First-principles data

[ωB97M-V/SMD//B3LYP-D4] saddle point for cleavage of the Sn-O bond of the Sn(OH)₃-OSn(OH)₃ model cluster of SnO₂ by H2O, in aqueous solution, 6 further explicit waters, in pure water, hydrolysis; at this point: Sn-O breaks: Sn-O Wiberg bond order (bond to the leaving group) = 0.05, intrinsic atomic orbital charge on the central Sn = 1.97 e, intrinsic atomic orbital charge on the leaving O = -0.89 e